First-principles data

crystal	case	measured	method	EA [eV]
low quartz (SiO2)	(0001) face, d_slab = 9.2 Å	SiO2 (amorphous): electron affinity 0.9 eV (300 K, approximate)	r2SCAN	4.6
GeO2	(101) film, ca. 7 Å thick, outermost oxygen exchanged for selenium	-	LAK	4.4